First-principles data

According to PBEsol+DMFT, the Co-Al compound Co3Al4 in I4/mmm (biaxial ε_∥ = +0.75%, (001) plane) has a max. long-lived d moment (PM state) of 0.528 Bohr magnetons, a max. instantaneous d moment of 1.421 Bohr magnetons and a quasi-particle mass in units of the bare band mass of 2.031.

According to PET-MAD-S 1.6 (machine-learned potential), the scandium indium sulfide ScInS2 in P-3m1 has a volume of 23.2 Å³ per atom.

According to PBEsol, CrPt7 in Fm-3m has a net magnetic moment μ of 0.44 Bohr magnetons per atom.

According to BEEF-vdW, the calcium manganese ruthenium silicide CaMnRuSi2 in I-4m2 (++− spin pattern) has a calculated bandgap energy of 0.00 eV.

According to PBEsol, NbMo15 in Pm-3m (remark: without LO-TO splitting) has a highest optical phonon frequency at Γ of 274 cm^-1.

According to PBEsol, Y3Ru2Pb in P4/mmm has a heat of formation of -0.38 eV atom⁻¹.

According to rVV10, C8H8O2Te2 in P-1 (biaxial ε_∥ = -1%, (001) plane) has a N(E) within ~0.4 eV of E_F of 0.103 states/eV per atom, a strain energy of 0.256 meV per atom and an average in-plane normal stress (+ tensile, − compressive) of -0.342 GPa.

At the PBEsol level, Sn5STe4 in R3m (+2% biaxial strain in the (11-20) plane) shows a strain perpendicular to the (11-20) plane of -1.165 %.

At the HSE06 level, KVHFBr2 in Pmmm (with the lattice vectors of KVHFCl2) shows a maximum local spin moment of 1.896 Bohr magnetons.

According to PET-OMat-S (machine-learned potential), HfTi5C4 in P3m1 (remark: without LO-TO splitting) has a highest optical phonon frequency at Γ of 641 cm^-1.

According to PET-MAD-S 1.6 (machine-learned potential), GaAl4P4As in R3m (+1.2% [0001]/[11-20] shear strain) has a strain energy of 0.351 meV per atom and a shearing stress (τ) of 0.469 GPa.

According to PBEsol, Pt7Ni in Fm-3m (-1% uniaxial strain along [111]) has a net magnetic moment μ of 0.23 Bohr magnetons per atom.

According to PBEsol, BaBiF6 in R-3m (at 8 GPa) has a volume of 14.4 Å³ per atom.

According to MS2, the molybdenum tungsten telluride Mo3WTe8 in Imm2 (biaxial ε_∥ = +0.75%, (010) plane) (remark: doubtful) has an electron effective mass of 0.78 m₀.

According to PBEsol, NaAgCdSeS in P3m1 (+3% uniaxial deformation along [1-100], cell otherwise fixed) has a calculated bandgap energy of 0.00 eV.

At the PET-OMat-S (machine-learned potential) level, the titanium vanadium nickel silicide TiV2NiSi2 in R-3m ((0001) plane strained biaxially by -4.5%, remaining dimensions unchanged) shows a strain energy of 55.44 meV per atom and an average in-plane normal stress (+ tensile, − compressive) of -14.29 GPa.